DFT results

Calculations on a surface Ti atom (bonded to 5 N, and to N of the adsorbate; 0.1 Å below the adsorbate-free surface's top heavy atom) beside intact adsorbed Hf(NMe2)4 on pristine TiN(100) (coverage 0.86 × 10¹⁴ cm⁻²) with r²SCAN ΔSCF on r²SCAN+rVV10 geometries (remark: its lab check passed, but had no case like this) yield a XPS chemical shift of Ti 2p3/2 from the substrate component of -0.10 eV, an initial-state component of the Ti 2p3/2 binding energy shift with respect to the substrate line of -0.13 eV and a final-state (screening) contribution to the Ti 2p3/2 binding energy shift from the substrate line of 0.03 eV. With RPBE ΔSCF on r²SCAN+rVV10 geometries, we obtain for a surface Ti atom (bonded to 8 Si, and to C of the adsorbate; 0.1 Å below the adsorbate-free surface's top heavy atom) beside reacted GaMe3 (split into C2H6Ga (on Si and Ti) and CH3 (on Si and Ti)) on pristine (001) facet of C54-type TiSi2 (coverage 0.64 × 10¹⁴ cm⁻²) (remark: its lab check passed, but had no case like this; the thin slab distorts; the surface is metastable, as it has a lower form; other products may be lower) a XPS chemical shift of Ti 2p3/2 from the substrate component of 0.30 eV.